Computed values

crystal, space group, functional, result
Pt4Mg7Sr3, C2/m, r2SCAN meta-GGA, elastic tensor component C46 1.4 GPa
AlMnGe, Pnma, r2SCAN meta-GGA, elastic tensor component C11 150 GPa; elastic tensor component C12 42.2 GPa; elastic tensor component C13 32.9 GPa; elastic tensor component C22 128 GPa; elastic tensor component C23 32.3 GPa; elastic tensor component C33 145 GPa
Ni3MnSr2As4, P-4m2, r2SCAN meta-GGA, elastic tensor component C11 153 GPa; elastic tensor component C12 51.4 GPa; elastic tensor component C13 60.5 GPa; elastic tensor component C33 140 GPa; elastic tensor component C44 62.4 GPa; elastic tensor component C66 37.5 GPa
Ca2Sr3Ba2, C2/m, r2SCAN meta-GGA, elastic tensor component C46 0.0 GPa
V2MgO2F6, P1, r²SCAN+U, elastic tensor component C11 73.1 GPa; elastic tensor component C12 16.8 GPa; elastic tensor component C13 23.8 GPa; elastic tensor component C22 73.1 GPa; elastic tensor component C23 27.3 GPa; elastic tensor component C33 61.7 GPa
NbTaLaGe2, I-4m2, r2SCAN meta-GGA, elastic tensor component C11 160 GPa; elastic tensor component C12 137 GPa; elastic tensor component C13 72.5 GPa; elastic tensor component C33 212 GPa; elastic tensor component C44 94.0 GPa; elastic tensor component C66 98.1 GPa
NpSe2O6, P2_1/c, r2SCAN meta-GGA, elastic tensor component C46 7.3 GPa
BiGaIn3, P2_1/m, r²SCAN+rVV10, elastic tensor component C44 4.1 GPa; elastic tensor component C55 11.4 GPa; elastic tensor component C66 23.9 GPa; elastic tensor component C15 -3.2 GPa; elastic tensor component C25 -3.8 GPa; elastic tensor component C35 1.1 GPa
Zn2Cu8Ge, C2/m, r2SCAN meta-GGA, elastic tensor component C46 -1.0 GPa
FeB-type CuY, -, r2SCAN meta-GGA, elastic tensor component C44 28.0 GPa; elastic tensor component C55 16.0 GPa; elastic tensor component C66 31.8 GPa
Ta2Ca4O9, P6_3/m, r2SCAN meta-GGA, elastic tensor component C11 222 GPa; elastic tensor component C12 105 GPa; elastic tensor component C13 59.4 GPa; elastic tensor component C33 132 GPa; elastic tensor component C44 46.2 GPa
Mg5Ca3Si8O24, P1, r2SCAN meta-GGA, elastic tensor component C45 0.1 GPa; elastic tensor component C46 0.5 GPa; elastic tensor component C56 6.1 GPa
Ga2Cu4Sc3, C2/m, r2SCAN meta-GGA, elastic tensor component C44 56.9 GPa; elastic tensor component C55 53.5 GPa; elastic tensor component C66 54.1 GPa; elastic tensor component C15 -20.1 GPa; elastic tensor component C25 -13.3 GPa; elastic tensor component C35 -16.5 GPa
La2W2Si2C, C2/m, r2SCAN meta-GGA, elastic tensor component C11 256 GPa; elastic tensor component C12 116 GPa; elastic tensor component C13 55.6 GPa; elastic tensor component C22 187 GPa; elastic tensor component C23 74.2 GPa; elastic tensor component C33 197 GPa
BaCaTe2, P63/mmc, r²SCAN+rVV10, elastic tensor component C11 57.1 GPa; elastic tensor component C12 24.1 GPa; elastic tensor component C13 23.8 GPa; elastic tensor component C33 67.8 GPa; elastic tensor component C44 25.9 GPa
Cu5Pd, Cmmm, r2SCAN meta-GGA, elastic tensor component C44 88.4 GPa; elastic tensor component C55 84.2 GPa; elastic tensor component C66 85.5 GPa
Fe2ScSiC, Cmcm, r2SCAN meta-GGA, elastic tensor component C44 66.5 GPa; elastic tensor component C55 112 GPa; elastic tensor component C66 73.4 GPa
C12H14N2S6, P-1, r²SCAN+rVV10, elastic tensor component C11 15.2 GPa; elastic tensor component C12 5.0 GPa; elastic tensor component C13 11.7 GPa; elastic tensor component C22 29.1 GPa; elastic tensor component C23 6.0 GPa; elastic tensor component C33 28.6 GPa
Nb12Sn3Sb, Pmmm, r2SCAN meta-GGA, elastic tensor component C44 38.8 GPa; elastic tensor component C55 41.0 GPa; elastic tensor component C66 39.5 GPa
V2TiB, Cmcm, r2SCAN meta-GGA, elastic tensor component C11 345 GPa; elastic tensor component C12 106 GPa; elastic tensor component C13 130 GPa; elastic tensor component C22 348 GPa; elastic tensor component C23 124 GPa; elastic tensor component C33 332 GPa
LaCu2Al, P63/mmc, r2SCAN meta-GGA, elastic tensor component C11 151 GPa; elastic tensor component C12 59.0 GPa; elastic tensor component C13 47.3 GPa; elastic tensor component C33 104 GPa; elastic tensor component C44 5.8 GPa
NbPdGe, Pnma, r2SCAN meta-GGA, elastic tensor component C11 258 GPa; elastic tensor component C12 172 GPa; elastic tensor component C13 113 GPa; elastic tensor component C22 247 GPa; elastic tensor component C23 177 GPa; elastic tensor component C33 277 GPa
VTaTi2C4, P2/m, r2SCAN meta-GGA, elastic tensor component C11 567 GPa; elastic tensor component C12 136 GPa; elastic tensor component C13 145 GPa; elastic tensor component C22 582 GPa; elastic tensor component C23 149 GPa; elastic tensor component C33 554 GPa
MnMo5Nb6, Immm, r2SCAN meta-GGA, elastic tensor component C11 282 GPa; elastic tensor component C12 111 GPa; elastic tensor component C13 175 GPa; elastic tensor component C22 342 GPa; elastic tensor component C23 117 GPa; elastic tensor component C33 299 GPa